At the r2SCAN+SOC level, cubic Sc<sub>2</sub>Rh<sub>6</sub>B (111) (Fm-3m, #225) (4.6 Å slab) (remark: doubtful: it includes the strain energy of another functional's geometry) shows a surface energy of 2.25 J m⁻².
According to r2SCAN, orthorhombic Ti<sub>6</sub>RuCu<sub>5</sub> (010) (Cmm2, #35) (19.6 Å slab) has a work function Φ of 4.23 eV.
At the HSE06 level, the (100) surface of BaZrWN4 (P21/m) (10.9 Å film) shows a mean nearest-neighbor separation of 1.979 Å, a film thickness (nucleus to nucleus) of 10.19 Å and a shortest nearest-neighbor distance of 1.799 Å.
At the MACE-MPA-0 (machine-learned potential) level, a neutral Pt interstitial in LaPtAlO6 (P312) (27-atom cell, from the pure elements) shows an energy of formation of -2.48 eV.
At the r2SCAN level, half-Heusler ErAuSn (110) (4.7 Å slab) shows a work function Φ of 3.74 eV.
At the rev-vdW-DF2 level, monoclinic Mg<sub>2</sub>Al<sub>2</sub>S<sub>5</sub> (C2/m, #12) shows a volume of 19.9 Å^3/atom.
According to r2SCAN, a slab cut parallel to the (010) plane of ScPdAu<sub>4</sub> (~9 Å thick, indexed on the ordered crystal's axes, outermost Au replaced by Cu) has a work function Φ of 4.55 eV.
At the HSE06 level, Fe substituting for Zn in stannite Cu2ZnGeSe4 (I-42m) (1 in 4) (remark: doubtful: it includes the strain energy of another functional's geometry) shows a substitution energy of 0.23 eV.
At the r2SCAN level, a neutral Ir-on-W antisite (site 2 of 2) in WIrRh2 (Amm2) (32-atom cell, from the pure elements) shows an energy of formation of 1.66 eV.
According to rSCAN, neutral S on the W site in a sheet of ordered W<sub>0.5</sub>Mo<sub>0.5</sub>S<sub>2</sub> (24-atom host supercell) has an IP of 5.73 eV.
At the r2SCAN+SOC level, tetragonal PtAg<sub>8</sub> (I4/mmm, #139) shows an electronic DOS in a window of about ±0.4 eV centered on the Fermi energy of 0.231 states/eV per atom.
At the HSE06 level, tetragonal FrCs<sub>2</sub>NbO<sub>4</sub> (I-42m, #121) (remark: doubtful) shows a harmonic mean of the directional hole effective masses of 3.931 m_0.
At the PBEsol level, a Ga-for-Al substitution (site 2 of 2) in orthorhombic BaAl<sub>4</sub>O<sub>7</sub> (Pmn2<sub>1</sub>, #31) (6.25% Ga doping) shows a strong-absorption edge at α = 10 × 10⁴ cm⁻¹ of 5.499 eV, a spectral reflectance at 589 nm of 7.983 %, a real refractive index (589 nm) of 1.788, a k (589 nm) of 0.000, a real refractive index (193 nm) of 2.209 and a k (193 nm) of 0.382.
According to PET-OMAD-S+D3(BJ) (machine-learned potential), Na3BaCa2Sb2Bi (Amm2) has a heat of formation of -0.83 eV atom⁻¹.
At the r2SCAN+D3(BJ) level, a Br-for-S substitution (site 2 of 5) in monoclinic Hf<sub>4</sub>S<sub>5</sub>Se<sub>2</sub>Te (Cm, #8) (1 out of 20) shows a lattice parameter along the a axis of 25.30 Å, a unit-cell parameter b of 3.700 Å, a lattice constant c of 6.401 Å, a doped-site bond distance d<sub>avg</sub>, averaged over the 3 nearest neighbours of 2.814 Å and a relative change in volume per atom of 0.282 %.
At the LDA level, tetragonal AlB<sub>2</sub>As<sub>3</sub> (100) (I-4m2, #119) (5.3 Å slab) shows a work function Φ of 5.15 eV.
At the r2SCAN level, a neutral Mo vacancy (3-fold site) in Nb2MoAlC2 (P3m1) (48-atom cell, from the pure elements) shows an energy of formation of 1.16 eV.
According to LDA, a slab cut parallel to the (0001) plane of ordered GaP<sub>0.5</sub>As<sub>0.5</sub> (roughly 13 Å in thickness, outermost Ga sites occupied by In) has an electronic DOS in a window of about ±0.2 eV centered on the Fermi energy of 0.709 states/eV per atom.
According to LDA, the (100) surface of Bi2Se2Te (Immm) (8.5 Å film) has an IP of 5.36 eV.
At the PET-MAD-S 1.6 (machine-learned potential) level, a Na-for-Hf substitution (6-fold site) in tetragonal Hf<sub>3</sub>Si<sub>2</sub> (P4/mbm, #127) (1 out of 18) shows a substitution energy of 3.02 eV.
At the GW (G0W0@r2SCAN) level, monoclinic TlAu<sub>3</sub>O<sub>6</sub> (C2/m, #12) shows a theoretical electronic band gap of 2.33 eV.
At the r2SCAN level, Zn substituting for Zr in La2Zr2O7 (Fd-3m) (1 in 8) shows a lattice parameter along the a axis of 10.78 Å, a doped-site bond distance d<sub>avg</sub>, averaged over the 6 nearest neighbours of 2.069 Å and a relative change in volume per atom of -0.905 %.
According to HSE06, the (110) surface of CoNi4Cu5 (C2/m) (10.1 Å film) has a magnetic moment of 0.53 Bohr magnetons per atom.
At the HSE06 level, a neutral Ba vacancy in Ba2ScPd4Sb3 (P-4m2) (30-atom cell) shows an electronic DOS in a window of about ±0.4 eV centered on the Fermi energy of 0.439 states/eV per atom.
At the HSE12s level, tetragonal SrPd<sub>4</sub>Si<sub>2</sub> (001) (P4<sub>2</sub>/mnm, #136) (5.6 Å slab) (remark: doubtful: it includes the strain energy of another functional's geometry) shows a surface energy of 1.21 J m⁻².
At the r2SCAN+SOC level, tetragonal PtPd<sub>9</sub>Zn<sub>2</sub> (P4/mmm, #123) shows an electronic DOS in a window of about ±0.4 eV centered on the Fermi energy of 1.008 states/eV per atom.
At the r2SCAN level, orthorhombic K<sub>2</sub>Pd<sub>3</sub>Te<sub>4</sub> (001) (Fmmm, #69) (6.7 Å slab) shows a theoretical electronic band gap of 0.77 eV.
According to HSE06, a slab cut parallel to the (10-10) plane of Sc<sub>6</sub>MnAs<sub>2</sub> (~12 Å thick, indexed on the ordered crystal's axes, outermost Sc replaced by La) has an electronic DOS in a window of about ±0.2 eV centered on the Fermi energy of 0.313 states/eV per atom, a spin polarisation near the Fermi level of 27.55 % and a largest on-site spin moment of 3.428 μ_B.
At the r2SCAN+rVV10 level, a neutral B-on-Be antisite in BaBe2ZnB2O6F2 (P-3) (42-atom cell, from the pure elements) shows an energy of formation of 4.99 eV.
According to r2SCAN+D4, RbLaS2(11-20) (R-3m, no. 166) (8.5 Å slab) has a CBM depth below vacuum of 1.59 eV.
According to r2SCAN+rVV10, a Si-for-Ge substitution (7-fold site) in rhombohedral Y<sub>2</sub>PtAl<sub>6</sub>Ge<sub>4</sub> (R-3m, #166) (1 out of 16) (remark: doubtful: it includes the strain energy of another functional's geometry) has a substitution energy of 0.27 eV.
At the PBEsol level, tetragonal Ca<sub>2</sub>Pt<sub>2</sub>Pd<sub>2</sub>P<sub>3</sub> (100) (I-4m2, #119) (6.1 Å slab) shows a surface energy of 1.36 J m⁻².